## monoclinic hafnium(IV) oxide in P2_1/c, #14, sulfur at the oxygen position next to tungsten at the hafnium position, S = 1/2 center of charge +1 and roughly C1 symmetry, on the O site coordinated by 4 Hf at 2.20 Å on average
HSE06 hybrid DFT results
total spin population on the Hf atoms: 0.04 electrons
total spin population on the O atoms: 0.18 electrons
total spin population on the S atoms: 0.03 electrons
total spin population on the W atoms: 0.74 electrons

## germanium monovacancy near the interface of HfO2 with the (001) face of germanium, in Ge, 7.5 Å from interface 1 (upper Ge(001) face in contact with HfO2), site coordinated by 4 Ge
HSE06 hybrid DFT results
remark: one site in one model; one charge is only metastable; not converged with the cell's size; an unsure charge correction; this method missed its lab check
-3/-4 trap level above the germanium valence band edge: 0.99 eV
trap level depth Ec − Et for the -3/-4 transition, relative to Ec of germanium: -0.33 eV
ε(-3/-4) − E_VBM, a-HfO2: 2.79 eV
energy from the -3/-4 transition level up to the amorphous HfO2 CBM: 2.77 eV